Computed values

Calculations on As substituting for Se in CdHg3Se4 (I-42m) (1 in 16) with SCAN+rVV10 (remark: doubtful: the moment doesn't fit the electron count, so bands are partly filled on this k-mesh) yield a cell spin magnetic moment of 0.518 μ_B and a largest atomic spin magnetic moment of 0.104 μ_B. Calculations on CrMo2NbN2 (P4mm) with DFT (PBEsol) yield a density of states N(E) averaged over approximately E_F ± 0.4 eV of 0.518 states/eV per atom, a spin polarization around the Fermi energy of 18.72 % and a largest atomic spin magnetic moment of 1.950 μ_B. Calculations on Ir3VCa2 (P6_3/mmc) with r2SCAN meta-GGA yield a density of states N(E) averaged over approximately E_F ± 0.4 eV of 0.682 states/eV per atom. With DFT-LDA, we obtain for Pt_{Ni} in AuNiNb6 (Pm-3) (1 of 4 replaced) (remark: doubtful: it includes the strain energy of another functional's geometry) a ΔE_sub of -1.63 eV. With DFT-LDA, we obtain for Al5CoY (P4/mmm) a density of states N(E) averaged over approximately E_F ± 0.4 eV of 0.316 states/eV per atom. With DFT (PBEsol), we obtain for the (11-20) surface of AuSnBi (P3m1) (10.5 Å film) a surface energy σ of 0.60 J/m2. Calculations on Cd_{In} (11-fold site) in In3Y2 (Fdd2) (1 of 18 replaced) with N12 (remark: doubtful: it includes the strain energy of another functional's geometry) yield a ΔE_sub of 0.32 eV. With HSE06 hybrid DFT, we obtain for V_{Ga}[0] (10-fold site) in Ga9Co2Ba (P6/mmm) (24-atom supercell, elemental reference states) (remark: doubtful: it includes the strain energy of another functional's geometry) a defect formation energy of 1.51 eV.